| Formula | Space group | System | Functional | Remark | Computed band gap (at a rigid opening of 0.25 Å) [eV] | Computed band gap (at a rigid opening of 0.41 Å) [eV] | Computed band gap (at a rigid opening of 0.45 Å) [eV] | Computed band gap (at a rigid opening of 0.65 Å) [eV] | Computed band gap (at a rigid opening of 0.9 Å) [eV] | Computed band gap (at a rigid opening of 1.4 Å) [eV] |
|---|---|---|---|---|---|---|---|---|---|---|
| aluminum nitride | No. 186 | (10-10) cleavage with C replacing Al atoms at the fracture plane, wurtzite phase, C areal density 1.62 nm⁻², i.e. 1 per 4 in-plane primitive cells, no net charge, cleavage between atomic layers separated by 1.79 Å, mixed Al/N termination on each side | r2SCAN meta-GGA | on a k-mesh that may miss the band edges | 1.69 | 1.22 | 1.08 | 0.81 | 1.28 | 1.50 |